1. (0001)-oriented β-Si3N4 with surface concentrations of 6.0 × 10¹⁴ NH2/cm² and 6.0 × 10¹⁴ NH/cm², C atom (in a molecule with no bond to the surface; bonded to 3 H and N; one of 8 alike) of intact adsorbed Ti(NMe2)4, coverage 0.67 per nm²: r2SCAN on r2SCAN+rVV10 geometries net Bader charge of the carbon atom in the ground state 0.39 e, Bader atomic charge q(C) in the core-hole final state, hole charge counted -0.75 e, gain in QTAIM electron population of the adsorbate due to the core hole (exaggerates the charge transfer) 0.06, peak-to-peak variation of the initial-state carbon 1s shift among like atoms 0.45 eV
2. hydroxyl-covered (0001) face of alpha-Al2O3 bearing 15.3 bridged OH groups per square nanometre, C atom (in a molecule with no bond to the surface; bonded to 2 H, N and C) of intact adsorbed BuNH2, coverage 0.73 per nm²: r2SCAN on r2SCAN+rVV10 geometries net Bader charge of the carbon atom in the ground state 0.42 e, Bader atomic charge q(C) in the core-hole final state, hole charge counted -0.75 e, gain in QTAIM electron population of the adsorbate due to the core hole (exaggerates the charge transfer) 0.08
3. amorphous HfO2 with 6.7 F atoms/nm², C atom (bonded to 2 H, C and S) of intact adsorbed EtSH, coverage 0.84 per nm²: r2SCAN on r2SCAN+rVV10 geometries (remark: one small patch, and a learned potential made the glass; the surface is metastable, as it has a lower form) net Bader charge of the carbon atom in the ground state -0.07 e, Bader atomic charge q(C) in the core-hole final state, hole charge counted -1.07 e, gain in QTAIM electron population of the adsorbate due to the core hole (exaggerates the charge transfer) 0.10
4. α-quartz SiO2(10-10) surface with vicinal silanols at 7.6 per square nanometre, C atom (bonded to 3 H and In; one of 3 alike) of intact adsorbed InMe3, coverage 0.76 per nm²: r2SCAN on r2SCAN+rVV10 geometries net Bader charge of the carbon atom in the ground state -0.37 e, Bader atomic charge q(C) in the core-hole final state, hole charge counted -1.21 e, gain in QTAIM electron population of the adsorbate due to the core hole (exaggerates the charge transfer) 0.07, peak-to-peak variation of the initial-state carbon 1s shift among like atoms 0.35 eV
5. fluorinated bixbyite Y2O3(111), with 3.1 bridging F per nm², C atom (in C5HF6O2; bonded to 3 F and C; C-F 1.33 to 1.35 Å, C-C 1.54 Å) of reacted hexafluoroacetylacetone (enol) (split into C5HF6O2 (on Y) and H (on O)), coverage 0.52 per nm²: r2SCAN on r2SCAN+rVV10 geometries (remark: other products may be lower) net Bader charge of the carbon atom in the ground state 1.85 e
6. clean Cu(100), C atom (in C5O5W; bonded to O and W) of reacted W(CO)6 (split into C5O5W (on Cu) and CO (on Cu)), coverage 0.99 per nm²: r2SCAN on r2SCAN+rVV10 geometries (remark: other products may be lower) net Bader charge of the carbon atom in the ground state 0.91 e
7. clean Mo(110), C atom (bonded to H, 2 C and Ni) of intact adsorbed NiCp2, coverage 0.89 per nm²: r2SCAN on r2SCAN+rVV10 geometries (remark: partly dissociated, with a bond stretched by over 18%; at best metastable, as a reacted form is lower) net Bader charge of the carbon atom in the ground state -0.11 e, Bader atomic charge q(C) in the core-hole final state, hole charge counted -1.21 e, gain in QTAIM electron population of the adsorbate due to the core hole (exaggerates the charge transfer) 0.93
8. hydroxylated wurtzite ZnO(10-10), with 3.0 terminal OH, 3.0 bridging OH and 3.0 H2O per nm², C atom (in C5HF6O2; bonded to H and 2 C) of reacted hexafluoroacetylacetone (enol) (split into C5HF6O2 (on Zn) and H (on O)), coverage 0.75 per nm²: r2SCAN on r2SCAN+rVV10 geometries (remark: other products may be lower) net Bader charge of the carbon atom in the ground state 0.01 e, Bader atomic charge q(C) in the core-hole final state, hole charge counted -1.24 e, gain in QTAIM electron population of the adsorbate due to the core hole (exaggerates the charge transfer) 0.14
9. hydroxylated hexagonal La2O3(0001) (10.0 OH/nm²), C atom (bonded to H and 2 C; one of 5 alike) of intact adsorbed aniline, coverage 0.83 per nm²: r2SCAN on r2SCAN+rVV10 geometries (remark: one of several forms of this termination; the surface is metastable, as it has a lower form; a bond of the surface opens) net Bader charge of the carbon atom in the ground state 0.01 e, peak-to-peak variation of the initial-state carbon 1s shift among like atoms 0.38 eV
10. H-covered Ge(100)-p(2×1) with all dimers doubly occupied (one H per dimer Ge), C atom (in C8H24N4Ta; bonded to 3 H and N; one of 8 alike) of the adsorbed product of the step Ge-H* + Ta(NMe2)5 → Ge-Ta(NMe2)4* + HNMe2, coverage 0.78 per nm²: r2SCAN on r2SCAN+rVV10 geometries (remark: the product may have lower forms) net Bader charge of the carbon atom in the ground state 0.46 e, Bader atomic charge q(C) in the core-hole final state, hole charge counted -0.73 e, gain in QTAIM electron population of the adsorbate due to the core hole (exaggerates the charge transfer) 0.15, peak-to-peak variation of the initial-state carbon 1s shift among like atoms 0.53 eV
11. clean Al(111), C atom (in CH3; bonded to 3 H, and to Al of the surface; one of 2 alike) of the adsorbed product of the step AlMe2* → AlMe* + Me* (earlier: AlMe3 monomer dissociates at its bond to Me), coverage 0.91 per nm²: r2SCAN on r2SCAN+rVV10 geometries (remark: the product may have lower forms) net Bader charge of the carbon atom in the ground state -0.76 e, Bader atomic charge q(C) in the core-hole final state, hole charge counted -1.35 e, gain in QTAIM electron population of the adsorbate due to the core hole (exaggerates the charge transfer) 0.62
12. (2×1)-reconstructed Si0.5Ge0.5(100) with each dimer atom capped by a single Cl, C atom (in C4H10Al; bonded to 3 H and C; one of 2 alike) of reacted AlEt3 (split into C4H10AlCl (with Cl from the slab, with no bond to the surface) and C2H5 (on Si)), coverage 0.82 per nm²: r2SCAN on r2SCAN+rVV10 geometries (remark: one random arrangement of the alloy; other products may be lower) net Bader charge of the carbon atom in the ground state 0.03 e, Bader atomic charge q(C) in the core-hole final state, hole charge counted -1.09 e, gain in QTAIM electron population of the adsorbate due to the core hole (exaggerates the charge transfer) 0.10, peak-to-peak variation of the initial-state carbon 1s shift among like atoms 0.05 eV